Computed values

| Crystal | Space group | System | Theory | Remark | Result |
|---|---|---|---|---|---|
| clean m-ZrO₂(1̄11) | - | N atom (in C12H29N3Ta; bonded to C and Ta, and to Zr of the surface) of reacted Ta(NtBu)(NEt2)3 (split into C12H29N3Ta (on O and Zr) and C4H10N (on Zr)), surface concentration Γ = 0.56 nm⁻² | PBEsol ΔSCF on r2SCAN+rVV10 geometries | not checked against measurements; other products may be lower | core-level N 1s binding-energy shift (relative to N bonded to C and Ta in gaseous Ta(NtBu)(NEt2)3) 0.58 eV |
| bare Rh(111) surface | - | ordered monolayer of the alkyne C14H26 (R-C≡CH → RCC* + ½ H2, R = dodecyl), grafting density 5.36 molecules/nm², 1 per simulation cell | r2SCAN+rVV10 on rev-vdW-DF2 geometries | this kind of calculation missed its lab check; such changes were mostly too negative | change in work function on coating -1.46 eV |
| reaction Co(iPr-amd)2* → Co(CH3CH(CH3)NC(CH2)NCH(CH3)CH3)(iPr-amd)* + H* on Si-terminated CoSi2(111) precovered with 0.7 iPr-amd per nm² | - | 1.49 nm² cell, iPr-amd: N,N'-diisopropylacetamidinate | harmonic transition-state theory on RPBE//rev-vdW-DF2 | the barrier may be far too high, as the path may not begin at the reactant's lowest pose; may be too fast, as any rise to the separated fragments isn't counted; may be bound too weakly, as this method favours another spin | log10 of the reaction probability per collision from the gas (300 °C, if the layer doesn't block it) -37.3 |
| 3R-molybdenum(IV) sulfide | R3m, No. 160 | potassium interstitial (Kᵢ) | r2SCAN+rVV10 | - | Bader charge of the K atom (defect charge +1) 0.72 e |
| 2H-molybdenum ditelluride | P6₃/mmc, No. 194 | cobalt interstitial (Coᵢ) | r2SCAN+rVV10 with HSE06 band edges | a lower state may be missing; less sure for a partly filled d or f shell | transition level above valence band (+1/0) 0.39 eV; transition level below conduction band (+1/0) 0.80 eV; transition level above valence band (0/-1) 0.81 eV; transition level below conduction band (0/-1) 0.38 eV |
| Si(111) with one F on each top Si atom | - | etch step (*Si)3Si• + PF5(g) → (*Si)3SiF + PF4(g) (the dangling bond taking F from PF5), A = 1.15 nm² per surface cell | RPBE//r2SCAN+rVV10 | not checked against measurements | desorption energy of the gaseous product -0.13 eV |
| initially clean Ag(111) after adsorption of 13.9 Br atoms per nm² | - | A = 0.86 nm² per surface cell | r2SCAN+rVV10 | a rebuilt layer, which a real surface needn't reach | number of broken back bonds in the cell 47 |
| the reaction chd* → cyclo[CH2CHCHCHCHCH]* + H* on Ru(0001) precovered with 7.9 CO per nm² | - | 1.02 nm² cell, chd: 1,3-cyclohexadiene | harmonic transition-state theory on optB88-vdW//rev-vdW-DF2 | the same calculation in rev-vdW-DF2 missed its lab check on clean surfaces' barriers; any barrier to entering the layer is left out; may be too fast, as any rise to the separated fragments isn't counted | log10 of the reaction probability per collision from the gas (300 °C, if the layer doesn't block it) 0.0 |
| gallium(III) nitride | - | indium incorporated on the gallium sublattice neighboring iron incorporated on the gallium sublattice (In_{Ga}–Fe_{Ga}), net spin moment: 4 μB for charge +1, 5 μB for charge 0 | HSE06 + one-dimensional multiphonon theory | from an extrapolated curve; such values missed their lab check badly, and real capture can be far faster | direct multiphonon capture cross-section at 300 K (hole capture at charge 0) 1.9e-15 cm²; direct multiphonon capture cross-section at 150 K (hole capture at charge 0) 1.8e-15 cm²; direct multiphonon capture cross-section at 450 K (hole capture at charge 0) 2.1e-15 cm²; direct multiphonon capture coefficient at 300 K (hole capture at charge 0) 1.9e-08 cm³/s; activation energy of the capture cross-section near 300 K (hole capture at charge 0) 0.01 eV |
| the reaction Ta(CH3)3Cl2* → Ta(CH3)3Cl* + Cl* on Si-terminated TaSi2(10-12) precovered with 13.8 H per nm² | - | 1.53 nm² cell | optB88-vdW//rev-vdW-DF2 | the same calculation in rev-vdW-DF2 missed its lab check on clean surfaces' barriers; the surface itself rearranges | activation barrier from the adsorbed reactant 0.96 eV; energy of the transition state relative to the gas-phase reactant 0.22 eV |
| the reaction NH3* + F* → NH2* + HF* on Si-terminated ZrSi2(021) (axes c < a < b) | - | - | RPBE//rev-vdW-DF2 | - | activation barrier from the separately adsorbed reactants 1.08 eV |
| second intermediate in the aqueous cleavage of the Si-Si bond of Si(NH2)3-SiH3 (a cluster model of silicon-rich nitride) by OH⁻ | - | 3 further explicit waters, etchant at 1 mol/L, associative path; at this point: with the bond broken and a new group on the center | ωB97M-V/SMD//B3LYP-D4 | - | intrinsic atomic orbital charge on the central Si 1.79 e; intrinsic atomic orbital charge on the leaving Si -0.28 e; Si-O Wiberg bond order (new bond) 0.74 |
| bare W(110) surface | - | ordered monolayer of C6H6O (R-OH → RO* + ½ H2, R = phenyl) | r2SCAN+rVV10 on rev-vdW-DF2 geometries | this kind of calculation missed its lab check; at one density or more, a ring has leant over, and binds through its carbons | packing density with the lowest energy per molecule (out of 3.54, 4.04 and 4.72) 4.04 molecules/nm² |
| dinickel silicide | Pnma, No. 62 | Na solute, rich limits from the elemental reference phases or the onset of spontaneous vacancy formation, neglecting secondary compound phases | RPBE on r2SCAN geometries | not checked against measurements; the whole cell distorts, so it may depend on the cell's size; this route is in doubt | equilibrium activation energy of diffusion as an interstitial, from its most stable site (Ni-rich) 4.82 eV; equilibrium activation energy of diffusion as an interstitial, from its most stable site (Si-rich) 4.36 eV |
| non-crystalline In-Zn oxide of metal composition In:Zn = 5:1 | - | In atom (bonded to 5 O at 2.08 to 2.16 Å), defect-free quenched configuration #3 | r2SCAN with semicore states | such values missed their lab check, which had only other elements; a learned potential made the glass | quadrupole coupling C_Q of ¹¹⁵In -265 MHz |
| clean m-HfO₂(1̄11) | - | O atom (bonded to C, and to Hf of the surface) of intact adsorbed CF3COOH, surface concentration Γ = 0.76 nm⁻² | PBEsol ΔSCF on r2SCAN+rVV10 geometries | not checked against measurements; at best metastable, as a reacted form is lower; a bond of the surface opens | core-level O 1s binding-energy shift (relative to O bonded to C in gaseous CF3COOH) -2.68 eV |
| amorphous Ga-Zn oxide (Ga:Zn = 5:1) | - | O atom (bonded to 2 Ga; to 3 Ga without the defect; 1.61 Å from the defect) at interstitial H (charge +1; as a hydroxyl; nearest metals Ga at 2.3 Å, Ga at 2.4 Å, Ga at 2.5 Å, Ga at 2.6 Å and Ga at 3.4 Å) | r2SCAN | not checked against measurements; a learned potential made the glass; includes a lasting rearrangement of the glass; without the cell's charged background, about 0.2 eV higher per unit of positive charge; with the core hole its sign may differ | initial-state O 1s binding-energy shift (relative to its element's mean in the defect-free film) -0.19 eV; initial-state O 1s binding-energy shift (relative to the same atom without the defect) 0.33 eV |
| vitreous ZnSnO₃ | - | reaction Zn-O + NH3 → Zn-NH2 + H-O of one molecule with one Zn-O bond, at one 1.96 Å bond picked for a low product, with the attacked Zn bonded to 4 O, and the leaving O to 3 Zn and 1 Sn at angles of 98°, 109° and 148° to the bond | r2SCAN+rVV10 | barely checked against measurements; a learned potential made the glass; other bonds change too; probably about 0.2 eV too low, to judge by coupled cluster on molecules; the search is unsure in glasses with a metal; the attacked bond doesn't fully break; includes a lasting rearrangement of the glass | transition-state energy (relative to the free gas and the empty glass) 1.63 eV |
| non-crystalline In-Ga oxide of metal composition In:Ga = 1:1 | - | O atom (bonded to 1 In and 2 Ga; to 2 In and 2 Ga without the defect; 4.00 Å from the defect) at interstitial H (charge -1; as a hydroxyl; nearest metals Ga at 2.6 Å, In at 2.7 Å, In at 2.9 Å, In at 2.9 Å and Ga at 2.9 Å) | r2SCAN | not checked against measurements; a learned potential made the glass; metals trap two of the electrons, and in HSE06 such forms are almost never as stable as charge +1; without the cell's charged background, about 0.2 eV higher per unit of positive charge; with the core hole its sign may differ | initial-state O 1s binding-energy shift (relative to its element's mean in the defect-free film) 0.07 eV; initial-state O 1s binding-energy shift (relative to the same atom without the defect) -0.24 eV |
| gaseous bis(cyclopentadienyl)ruthenium (RuCp2) | - | C atom (bonded to H, 2 C and Ru; one of 10 alike), free molecule | all-electron r2SCAN ΔSCF on r2SCAN+rVV10 geometries | its lab check passed, but lacked some of these elements | core-level C 1s binding-energy shift (relative to C bonded to 4 H in gaseous CH4) -0.77 eV |
| F–H bond cleavage in adsorbed HF on Ir(100), leaving F* and H* | - | - | optB88-vdW//rev-vdW-DF2 | not checked against measurements | reaction energy (each species adsorbed separately) -0.47 eV |
| amorphous In-Ga oxide (In:Ga = 2:1) | - | H atom (of a hydroxyl; nearest O at 0.977 and 1.99 Å; its O has In at 2.13 Å (which has 5 O), In at 2.14 Å (6 O)) at interstitial H (charge +1; as a hydroxyl; nearest metals In at 2.6 Å, In at 2.8 Å, In at 2.8 Å, Ga at 3.3 Å and In at 3.6 Å) | LAK on r2SCAN geometries | such values missed their lab check, which had only other elements; a learned potential made the glass | quadrupole coupling C_Q of ²H 0.259 MHz; field-gradient asymmetry η 0.07 |
| amorphous In-Ga-Zn oxide (In:Ga:Zn = 1:2:1) | - | O atom (neighbours Ga at 1.80 Å (which has 4 O), Zn at 1.96 Å (4 O), In at 2.13 Å (5 O); 3.04 Å from the defect) at interstitial H (charge -1; as H on metal; nearest metals In at 1.7 Å, Ga at 2.5 Å, Ga at 3.1 Å, Ga at 3.1 Å and In at 3.2 Å) | r2SCAN ΔSCF | not checked against measurements; a learned potential made the glass; usually not the lowest form at this charge; without the cell's charged background, about 0.2 eV higher per unit of positive charge | core-level O 1s binding-energy shift (relative to its element's mean in the defect-free film) -0.34 eV |
| polar orthorhombic (Pca21) Hf₀.₂₅Zr₀.₇₅O₂ with Sc on 6.25% of the cation sites and compensating vacancies on 1.56% of the O sites | - | 0 GPa, one Zr₂₃Hf₇Sc₂O₆₃ quasirandom supercell, lowest of the unconstrained ferroelectric switching paths found, 32 formula units | r2SCAN+rVV10 | - | volume per cation site (at the transition state) 33.65 Å³; computed band gap (at the transition state) 4.3 eV |
| MnP-type NiSi (111) twin boundary with Al in place of Ni | - | areal solute density 0.88 atoms/nm² | r2SCAN + Landauer transport | this method missed its lab check on pure metals' clean boundaries; may not be converged | specific resistance added to the clean boundary's -0.060 fΩ m²; specific resistance 1.49 fΩ m²; mean electron reflection probability 47.8 %; Landauer conductance per area 0.3197 ×10¹⁵ S/m² |
| AlAs (F-43m) with C replacing 3.12% of the As atoms (6.8×10²⁰ cm⁻³) | - | non-SOC calculation, ordered array of neutral impurities, host at its undoped r2SCAN lattice constants | r2SCAN | not checked against measurements | shift on doping of the lowest level into which the conduction band edge splits 0.000 eV; spectral weight of the lowest level into which the conduction band edge splits 66 %; shift on doping of the second-lowest level into which the conduction band edge splits 0.099 eV; spectral weight of the second-lowest level into which the conduction band edge splits 31 % |
| the gas-phase ligand exchange WBr5 + SiH2Cl2 → WHBr4 + SiHBrCl2 | - | - | transition-state theory with Eckart tunneling on PW6B95-D3(BJ)//ωB97X-D3(BJ) | not checked against measurements; strong spin-orbit coupling is left out | log10 of the rate constant in cm³ molecule⁻¹ s⁻¹ (100 °C, high-pressure limit) -22.2; log10 of the rate constant in cm³ molecule⁻¹ s⁻¹ (200 °C, high-pressure limit) -20.9; log10 of the rate constant in cm³ molecule⁻¹ s⁻¹ (300 °C, high-pressure limit) -20.0; log10 of the rate constant in cm³ molecule⁻¹ s⁻¹ (400 °C, high-pressure limit) -19.3 |
| rupture of the Si–N bond of Si(NHSiH₃)₂(NH₂)-NHSiH₃ (a molecular model of silicon nitride) by the HF₂⁻ anion together with the NH₄⁺ cation in water | - | 3 more waters included explicitly, 1 mol dm⁻³ etchant with its components already associated, proceeds associatively | r2SCAN-D4/SMD//B3LYP-D4 | this method missed its lab check; probably overstates the barrier, as another protonated group would leave first; ωB97M-V's Si-N barriers are far below those from measured etch rates | Gibbs energy barrier at 25 °C (largest rise from the reactants or any minimum reached first) 44.6 kJ/mol; log10 of the Eyring rate per bond in s⁻¹ (25 °C, 1 mol/L of preassociated etchant) 5.0 |
| non-crystalline Ga-Zn oxide of metal composition Ga:Zn = 2:1 | - | Ga atom (bonded to 4 O; 3.92 Å from the defect) at an O vacancy with one H 2.0 Å away (charge -1; as H on metal; the missing O was bonded to 2 Ga and 2 Zn; the metals nearest to the vacant site are Ga at 1.5 Å, Zn at 1.6 Å, Ga at 2.0 Å, Zn at 2.7 Å and Zn at 2.8 Å) | r2SCAN | such values missed their lab check; a learned potential made the glass; metals trap two of the electrons | quadrupole coupling C_Q of ⁷¹Ga -19.5 MHz; field-gradient asymmetry η 0.62 |
| gaseous Mn(allyl) | - | name: (allyl)manganese | G0W0@ωB97X-D3(BJ)//ωB97X-D3(BJ) | not checked against measurements | binding energy of occupied level 13 (counted from the highest, with levels of like energy grouped) 13.6 eV; binding energy of occupied level 14 (counted from the highest, with levels of like energy grouped) 14.7 eV; binding energy of occupied level 15 (counted from the highest, with levels of like energy grouped) 14.8 eV; binding energy of occupied level 16 (counted from the highest, with levels of like energy grouped) 16.2 eV; binding energy of occupied level 17 (counted from the highest, with levels of like energy grouped) 16.4 eV; binding energy of occupied level 18 (counted from the highest, with levels of like energy grouped) 18.6 eV |
| reaction (CH3)2NNH2* → N(CH3)2* + NH2* on Mo(110) precovered with 4.5 N(CH3)2 per nm² | - | lateral cell area: 1.12 nm² | harmonic transition-state theory on r2SCAN+rVV10//rev-vdW-DF2 | the same calculation in rev-vdW-DF2 missed its lab check on clean surfaces' barriers; the layer rearranges into a higher form than its reference, and a lower one may exist; only an estimate, as no saddle converged; may be too fast, as any rise to the separated fragments isn't counted | log10 of the forward rate constant in s⁻¹ (200 °C) 7.5; log10 of the forward rate constant in s⁻¹ (300 °C) 8.7; log10 of the forward rate constant in s⁻¹ (400 °C) 9.5 |
| adsorbate-free α-Al₂O₃(0001) | - | ordered monolayer of the carboxylic acid C8H8O2 (R-COOH → RCOO* + H*, R = benzyl, H* on a surface anion), grafting density 3.41 molecules/nm², 2 per simulation cell | rev-vdW-DF2 | this kind of calculation missed its lab check; such tilts were far too large | mean tilt of the tails from the surface normal 75 degrees |